orthorhombic titanium iron arsenide (TiFeAs) in Pnma | r2SCAN+rVV10 | average volume per atom 14.0 Å³ per atom